Computed values

r2SCAN meta-GGA gives IrPd2Sn4 in R-3m a mean density of states in a window of roughly ±0.2 eV centred on EF of 0.324 states/eV per atom.
HSE06 hybrid DFT gives a neutral vacancy on the In sublattice (site 2 of 2) in In2S3 in Fddd (in the sulfur-rich limit, using a cell of 40 atoms) (remark: doubtful: it includes the strain energy of another functional's geometry) an energy of formation of 4.62 eV.
DFT (PBEsol) gives a (110) film of MgYAuCu (about 7 Å thick, with Li for the outermost Au) a nearest-neighbor distance averaged over all atoms of 2.768 angstrom, a thickness between the outermost atoms of 6.907 angstrom and a substituent–host NN distance in the slab of 2.829 angstrom.
HSE06 hybrid DFT gives Ti3N in R-3c a calculated bandgap of 0.00 eV.
DFT (PBEsol) gives a sheet of Ca2MnBr6 an EA of 4.26 eV.
r2SCAN+D3(BJ)-ATM predicts that a Te dopant on an Y site in scheelite-type YVO4 in I4_1/a (site fraction 1/4) has a total spin moment ms of the cell of 1 Bohr magnetons and a maximum spin magnetic moment on a single atom of 0.759 Bohr magnetons.
r2SCAN+D3(BJ) predicts that the (11-20) facet of Ti2ZrMoC4 in R3m (7.8 Å thick layer) has an E_surf of 3.64 J/m².
r2SCAN+rVV10 predicts that the (100) surface of Ti2Co3Al in Cmmm (8.2 Å film) (remark: doubtful) has a workfunction of 4.60 eV.
r2SCAN meta-GGA gives the (100) facet of YTaN2O in Pnma (11.4 Å thick layer) an IP of 5.63 eV.
HSE06 hybrid DFT gives Hf3Ir5B2 in P4/mbm a mean density of states in a window of roughly ±0.4 eV centred on EF of 0.194 states/eV per atom.
PET-OMat-S (machine-learned potential) predicts that the (110) facet of RuNiCuAl2 in I4mm (6.3 Å thick layer) has an E_surf of 1.78 J/m².
DFT (PBEsol) predicts that the (010) surface of Mg2HgS3 in Fdd2 (6.1 Å film) has a calculated bandgap of 2.29 eV.
vdW-DF3-opt1 gives the (010) facet of Ta3V2Mo3 in Immm (11.2 Å thick layer) a workfunction of 4.85 eV.
HSE06 hybrid DFT predicts that a neutral vacancy on the Zn sublattice (site 2 of 5) in CdZn5S5Se in Cm (relative to the pure elements, supercell of 36 atoms) (remark: doubtful: it includes the strain energy of another functional's geometry) has an energy of formation of 5.18 eV.
DFT-LDA predicts that the (101) facet of Cs3Au2Br in P4/mmm (8.0 Å thick layer) has an EA of 2.12 eV.
HISS predicts that the (110) facet of GaAl2P3 in C222_1 (15.5 Å thick layer) has an IP of 6.27 eV.